{"formula": "beta-Ga₂O₃", "case": "Mo_Ga, charge +2, spin 1/2, on the Ga site with 6 O at a mean 2.00 Å, about Cs symmetry, nucleus: Ga with 6 O at 1.91 to 2.11 Å, 3.14 Å from the atom with the most spin, mean of 2 alike", "xc": "PBEsol on HSE06 geometries", "nuclear quadrupole coupling constant (NQCC) of gallium-69 [MHz]": 15.1, "net spin within the atom's Voronoi cell [electrons]": 0.016}